Calculated properties

## Nb-doped MgZnO₂ (Pmc2₁), 12.5% Nb_Mg, 2.6×10²¹ cm⁻³, ordered alloy, neutral dopants in a periodic supercell, undoped r2SCAN lattice parameters, without SOC
HSE06 on r2SCAN geometries results
remark: not checked against measurements
mean position of the majority-spin Nb d resonance in the conduction band with respect to the valence band top: 6.81 eV
bottom of the majority-spin Nb d level in the conduction band, above the valence band edge: 6.38 eV
top of the Nb d level in the majority-spin channel of the conduction band above the valence band maximum: 7.95 eV
filling of the majority-spin niobium d level in the conduction band: 0.0 %
share on Nb of the majority-spin Nb d level in the conduction band: 51 %